Calculated properties

lonsdaleite germanium (+3.6% biaxial strain in the (10-10) plane, other dimensions held) was studied in PBE, where its E(ε) − E(0) equals 27.56 meV/atom and its direction-averaged in-plane stress σ_ip (positive for tension) equals 4.630 GPa.

Within EAM (force field), Fe5Pt3Ni4 [Pm] (-1.2% biaxial strain in the (001) plane) is found to have an E(ε) − E(0) of 3.149 meV/atom and a direction-averaged in-plane stress σ_ip (positive for tension) of -3.630 GPa.

TiV2RuO6 [R3] (+1% biaxial strain in the (0001) plane, other dimensions held) was studied in MACE-MPA-0 (machine-learned potential), where its E(ε) − E(0) equals 3.010 meV/atom and its direction-averaged in-plane stress σ_ip (positive for tension) equals 4.389 GPa.

Within LDA, AsTe [Fm-3m] (-0.5% biaxial strain in the (111) plane) is found to have an E(ε) − E(0) of 0.140 meV/atom and a direction-averaged in-plane stress σ_ip (positive for tension) of -0.286 GPa.

NiAgAl2 [R3m] (-1.5% biaxial strain in the (0001) plane) was studied in PBE (remark: doubtful), where its E(ε) − E(0) equals 4.494 meV/atom.

RbNaH2O2 [Pm] (+3% biaxial strain in the (001) plane, other dimensions held) was studied in r2SCAN, where its E(ε) − E(0) equals 4.019 meV/atom and its direction-averaged in-plane stress σ_ip (positive for tension) equals 1.232 GPa.

Within BLYP, wurtzite zinc oxide [P63mc] (-1.5% biaxial strain in the (0001) plane) is found to have an E(ε) − E(0) of 4.420 meV/atom and a direction-averaged in-plane stress σ_ip (positive for tension) of -3.325 GPa.

Within rigid-ion Morse (force field), Mg2SnSiO6 [R3] (+2.4% uniaxial strain along [0001]) is found to have an E(ε) − E(0) of 4.124 meV/atom and a tension-positive uniaxial stress of 5.288 GPa.

Within CHGNet 0.3.0 (machine-learned potential), a freestanding sheet of vanadium(III) oxybromide (+1% uniaxial strain along a shortest lattice vector) is found to have an E(ε) − E(0) of 0.341 meV/atom and a uniaxial membrane stress (negative in compression) of 0.515 N/m.

Within PET-MAD-S 1.6 (machine-learned potential), alpha-gallium nitride (+2% biaxial strain in the (0001) plane) is found to have an E(ε) − E(0) of 11.49 meV/atom and a direction-averaged in-plane stress σ_ip (positive for tension) of 7.892 GPa.

Within PBEsol, Mg2Zn3CdO6 [Cm] (-3% uniaxial strain along [010]) is found to have an E(ε) − E(0) of 4.018 meV/atom and a tension-positive uniaxial stress of -3.363 GPa.

Within PBE, GeSc2Se2Te2 [I-4m2] (+0.75% uniaxial strain along [100]) is found to have an E(ε) − E(0) of 0.434 meV/atom and a tension-positive uniaxial stress of 0.862 GPa.

NbV2MoS6 [R3] (+0.5% biaxial strain in the (0001) plane) was studied in MACE-MPA-0 (machine-learned potential), where its E(ε) − E(0) equals 0.230 meV/atom and its direction-averaged in-plane stress σ_ip (positive for tension) equals 0.406 GPa.

Within CHGNet 0.3.0+D3(BJ) (machine-learned potential), In3AlAs4 [R3m] (+1.5% biaxial strain in the (0001) plane) is found to have an E(ε) − E(0) of 0.972 meV/atom and a direction-averaged in-plane stress σ_ip (positive for tension) of 0.383 GPa.

Pb6S5Se [C2/m] (-1.5% biaxial strain in the (001) plane) was studied in r2SCAN, where its E(ε) − E(0) equals 3.843 meV/atom and its direction-averaged in-plane stress σ_ip (positive for tension) equals -1.504 GPa.

A freestanding sheet of SnGeSe2 (+0.8% uniaxial strain in its plane, at right angles to a shortest lattice vector) was studied in PBE, where its E(ε) − E(0) equals 0.049 meV/atom and its uniaxial membrane stress (negative in compression) equals 0.076 N/m.